DFT results

Cs2TcF6 (P-3m1, no. 164) (+2.25% shear strain between [1-100] and [0001]) was studied in r2SCAN, where its energy relative to the unstrained cell equals 0.421 meV/atom and its shear stress equals 0.309 GPa.

NpCo2 (Fd-3m, no. 227) (+2.25% biaxial strain in the (001) plane, other dimensions held) was studied in LDA (remark: doubtful), where its energy relative to the unstrained cell equals 16.45 meV/atom and its mean in-plane stress, positive in tension equals 8.623 GPa.

Within LDA, β-PbO2 (P42/mnm) (+1% biaxial strain in the (110) plane) is found to have an energy relative to the unstrained cell of 2.943 meV/atom and a mean in-plane stress, positive in tension of 3.716 GPa.

Within PET-MAD-S 1.6+D3(BJ) (machine-learned potential), ordered In0.75Al0.25P0.75As0.25 (P3m1, no. 156) (-2.25% biaxial strain in the (0001) plane, other dimensions held) is found to have an energy relative to the unstrained cell of 13.41 meV/atom and a mean in-plane stress, positive in tension of -4.064 GPa.

Within SevenNet-0 (machine-learned potential), CrRu2MgZn (Pmmn, no. 59) (+1.5% biaxial strain in the (100) plane) is found to have an energy relative to the unstrained cell of 4.139 meV/atom and a mean in-plane stress, positive in tension of 2.831 GPa.

Mg4Sc5Ni (P4/mmm) (+2% uniaxial strain along [001]) was studied in MACE-MPA-0 (machine-learned potential), where its energy relative to the unstrained cell equals 0.624 meV/atom and its uniaxial stress, positive in tension equals 0.475 GPa.

Within PET-OMAD-S (machine-learned potential), stannite-type Cu2ZnGeTe4 (+0.5% biaxial strain in the (110) plane) is found to have an energy relative to the unstrained cell of 0.424 meV/atom and a mean in-plane stress, positive in tension of 0.477 GPa.

CuO (R3m, no. 160) (+2.4% biaxial strain in the (0001) plane) was studied in SevenNet-0 (machine-learned potential), where its energy relative to the unstrained cell equals 5.016 meV/atom and its mean in-plane stress, positive in tension equals 2.971 GPa.

A sheet of ZrSnSSe3 (-1% uniaxial strain in its plane, at right angles to a shortest lattice vector) was studied in r2SCAN, where its energy relative to the unstrained cell equals 0.408 meV/atom and its uniaxial stress, positive in tension equals -0.341 N/m.

Within PET-OMat-S (machine-learned potential), Li2EuGeS4 (I-42m, no. 121) (+1.5% biaxial strain in the (100) plane, other dimensions held) is found to have an energy relative to the unstrained cell of 2.753 meV/atom and a mean in-plane stress, positive in tension of 1.357 GPa.

Within r2SCAN, B2 PdAl (Pm-3m, no. 221) (+1.6% biaxial strain in the (001) plane) (remark: doubtful: the k-mesh, or the interpolation on it, may be too coarse) is found to have an energy relative to the unstrained cell of 1.745 meV/atom and a mean in-plane stress, positive in tension of 1.941 GPa.

Within GFN1-xTB (tight binding), ordered Si0.375Ge0.625 (R3m, no. 160) (+3% biaxial strain in the (0001) plane, other dimensions held) is found to have an energy relative to the unstrained cell of 21.15 meV/atom and a mean in-plane stress, positive in tension of 4.367 GPa.